DFT results

compound  system  method  remark  log10 of the reaction probability at 250 °C
disordered RuO2 layer on Ru(0001), with 3.8 OH per nm² (a model of ruthenium's native oxide)  reaction OH* + AcOH → OAc* + H2O (AcOH = acetic acid), 1.57 nm² cell, gas at 10 Pa  transition-state theory on r2SCAN+rVV10  this method missed its lab check on sticking probabilities; an upper limit; no saddle was found; one patch of a glass that a learned potential made; the path is probably at a poor site  0.0